Simulation summary

Compound	Space group	Case	Functional	Result
orthorhombic MgZnSiO₄	#36	-	LC-ωPBE	highest Γ-point phonon frequency of the simulation cell 885.4 cm⁻¹
monoclinic SrGe₂BrCl₅	#8	-	r2SCAN+rVV10	highest Γ-point phonon frequency of the simulation cell 256.2 cm⁻¹
tetragonal Rb₂CrF₅	#123	(001) in-plane biaxial strain of +1.5%	HSE03	highest Γ-point phonon frequency of the simulation cell 606.8 cm⁻¹; highest spin magnetic moment among all atomic sites 2.563 μB; E_strained − E_unstrained 1.152 meV per atom; average of the two in-plane principal stresses (tension taken as positive) 0.623 GPa
monoclinic GeCSi₆	#6	-	HSE06	highest Γ-point phonon frequency of the simulation cell 705.5 cm⁻¹; energy of mixing ΔE_mix (reference states: GeSi₃ and CSi₃, both in space group P2/m) 15.74 meV per atom